- Im-3m Fe(111) on Fm-3m BaTe(100): r2SCAN+rVV10 shortest interatomic distance across the interface 2.74 Å, interface dipole 1.17 eV
- Fe₂B(001) (I4/mcm) on top of BiVO₄(010) (Pbcn): r2SCAN+rVV10 shortest interatomic distance across the interface 1.40 Å, interface dipole 0.23 eV
- Cmcm TiSi2(010) on Cmcm MgTi2O5(110): r2SCAN+rVV10 shortest interatomic distance across the interface 1.92 Å, interface dipole -0.20 eV
- Ti₅Te₄(110) (I4/m) on top of CdSnAs₂(110) (I4̄2d): r2SCAN+rVV10 shortest interatomic distance across the interface 2.49 Å, interface dipole -1.27 eV